Calculated properties

- AgSn2Se3S (R-3m, No. 166): r²SCAN+rVV10 CIE L* 60, CIELAB a* -1, CIE b* -3, C*ab 4
- SrLaIr4Ge4 (P4/mmm): r2SCAN CIE L* 70, CIELAB a* 3, CIE b* -2, C*ab 4
- Sc3MgRh2 (P4/mmm, No. 123): r2SCAN CIE L* 73, CIELAB a* 4, CIE b* 13, C*ab 13
- Y5SbTe4 (I4/mmm, No. 139): r²SCAN+rVV10 CIE L* 53, CIELAB a* 3, CIE b* -3, C*ab 4
- MgHf3N4 (Pm-3m, No. 221): r2SCAN CIE L* 75, CIELAB a* -13, CIE b* 38, C*ab 41
- CoPdSb (P4/nmm): r2SCAN CIE L* 78, CIELAB a* 2, CIE b* 11, C*ab 11
- tetragonal BaGd2Mn2O7 (P42/mnm, No. 136): r²SCAN+U CIE L* 37, CIELAB a* 5, CIE b* 2, C*ab 5
- BaIr2Si2 (Fddd, No. 70): r2SCAN CIE L* 67, CIELAB a* -7, CIE b* -1, C*ab 7